Simulation summary

At the PBE level, ordered PbZr$_{0.6}$Ti$_{0.4}$O$_{3}$ in R3m (-2.4% biaxial strain in the (0001) plane) shows a volume per atom of 13.7 Å3/atom.
At the PBE level, ordered Hf$_{0.75}$Zr$_{0.25}$O$_{2}$ in Amm2 shows a density ρ of 9.239 g cm⁻³ and an average nearest-neighbor distance of 2.066 angstrom.
According to PBEsol, ZrTa$_{2}$Mo$_{3}$C$_{6}$ in P2/m (+1.6% biaxial strain in the (001) plane) has a volume per atom of 11.0 Å3/atom.
At the AM05 level, Ga6AlP3As4 in R3m (-3% uniaxial strain along [11-20]) shows a hole eff. mass (directional harmonic avg.) of 0.178 m_e.